[RPBE] Y6In3O (yttrium indium oxide) in Cmc21, No. 36, (001) surface: adsorption energy of N by RPBE = -2.74 eV
[RPBE] Re3Fe intermetallic in I4/mmm, No. 139, (112) surface: adsorption energy of N by RPBE = -1.15 eV
[RPBE] Sc3SbSe2 in Immm, No. 71, (010) surface: adsorption energy of N by RPBE = 0.49 eV
[RPBE] Ho5ZnIn4 intermetallic in P4/mmm, No. 123, (110) surface: adsorption energy of N by RPBE = -1.18 eV
[RPBE] Hf2ZrO (hafnium zirconium oxide) in Cc, No. 9, (021) surface: adsorption energy of N by RPBE = -3.04 eV
[RPBE] AuCu3-type In3Sc in Pm-3m, No. 221, (111) surface: adsorption energy of N by RPBE = 0.31 eV
[RPBE] Ta3Ge (tantalum germanide) in P42/n, No. 86, (110) surface: adsorption energy of N by RPBE = -1.45 eV
[RPBE] Sc4ZrN5 (scandium zirconium nitride) in I4/m, No. 87: adsorption energy of N by RPBE = 1.02 eV